Within r2SCAN meta-GGA, Ba3Fe2TiO8 [Ama2] is found to have a theoretical band gap on the k-point mesh, which may exceed the true gap (0 if below 0.1 eV) of 1.53 eV.

Within DFT (PBE), FeNiAs6 [C2/m] is found to have a theoretical band gap on the k-point mesh, which may exceed the true gap (0 if below 0.1 eV) of 0.13 eV.

Within PBE+U, BaMn₃Fe₄O₁₂ [C2/m] is found to have a theoretical band gap on the k-point mesh, which may exceed the true gap (0 if below 0.1 eV) of 0.00 eV.

MnSbO3 [C2/m] was studied in PBE+U, where its theoretical band gap on the k-point mesh, which may exceed the true gap (0 if below 0.1 eV) equals 0.00 eV.

Within PBE+U, CaMnF₅ [C2/c] is found to have a theoretical band gap on the k-point mesh, which may exceed the true gap (0 if below 0.1 eV) of 2.16 eV.

K₂Cr₂Ga₂O₇ [P-3m1] was studied in r2SCAN meta-GGA, where its theoretical band gap on the k-point mesh, which may exceed the true gap (0 if below 0.1 eV) equals 1.47 eV.

Within PBE+U, Sr2B2CrO7 [P-421m] is found to have a theoretical band gap on the k-point mesh, which may exceed the true gap (0 if below 0.1 eV) of 1.59 eV.

Within PBE+U, Gd₂PtB₁₀ [Pbam] is found to have a theoretical band gap on the k-point mesh, which may exceed the true gap (0 if below 0.1 eV) of 0.00 eV.

In₃Mn₃V₂O₁₄ [P31m] was studied in PBE+U, where its theoretical band gap on the k-point mesh, which may exceed the true gap (0 if below 0.1 eV) equals 0.00 eV.

Cr₄Co₃AgO₁₂ [Im-3] was studied in r2SCAN meta-GGA, where its theoretical band gap on the k-point mesh, which may exceed the true gap (0 if below 0.1 eV) equals 0.00 eV.

CoZn₃V₈O₁₆ [P1] was studied in PBE+U, where its theoretical band gap on the k-point mesh, which may exceed the true gap (0 if below 0.1 eV) equals 1.66 eV.

Na₂FeGeO₄ [Pmn2₁] was studied in PBE+U, where its theoretical band gap on the k-point mesh, which may exceed the true gap (0 if below 0.1 eV) equals 1.64 eV.

Within PBE+U, SrInCoO4 [P-6] is found to have a theoretical band gap on the k-point mesh, which may exceed the true gap (0 if below 0.1 eV) of 1.29 eV.

Within PBE+U, MgLa₂VO₆ [R-3] is found to have a theoretical band gap on the k-point mesh, which may exceed the true gap (0 if below 0.1 eV) of 1.75 eV.

Within r2SCAN meta-GGA, RbZnCoF₆ [Imma] is found to have a theoretical band gap on the k-point mesh, which may exceed the true gap (0 if below 0.1 eV) of 0.99 eV.

Within r2SCAN meta-GGA, BaCoAlF₇ [C2/c] is found to have a theoretical band gap on the k-point mesh, which may exceed the true gap (0 if below 0.1 eV) of 2.00 eV.

Within PBE+U, YCoWO₆ [P-31c] is found to have a theoretical band gap on the k-point mesh, which may exceed the true gap (0 if below 0.1 eV) of 2.47 eV.

SrNiPO5 [C2] was studied in r2SCAN meta-GGA, where its theoretical band gap on the k-point mesh, which may exceed the true gap (0 if below 0.1 eV) equals 0.98 eV.

Within r2SCAN meta-GGA, ErCrTeO₆ [P-31c] (remark: 4f levels left out) is found to have a theoretical band gap on the k-point mesh, which may exceed the true gap (0 if below 0.1 eV) of 2.43 eV.

LT-LiCoO₂ was studied in r2SCAN meta-GGA, where its theoretical band gap on the k-point mesh, which may exceed the true gap (0 if below 0.1 eV) equals 1.90 eV.

Within r2SCAN meta-GGA, NiTlOF3 [P21] is found to have a theoretical band gap on the k-point mesh, which may exceed the true gap (0 if below 0.1 eV) of 0.00 eV.

Within r2SCAN meta-GGA, Li3TiFe4O8 [P-1] is found to have a theoretical band gap on the k-point mesh, which may exceed the true gap (0 if below 0.1 eV) of 0.00 eV.

Ni₂Zn₂Ta₂O₉ [P-3c1] was studied in r2SCAN meta-GGA, where its theoretical band gap on the k-point mesh, which may exceed the true gap (0 if below 0.1 eV) equals 2.92 eV.

FeCo3Zn4O8 [Cm] was studied in PBE+U, where its theoretical band gap on the k-point mesh, which may exceed the true gap (0 if below 0.1 eV) equals 0.65 eV.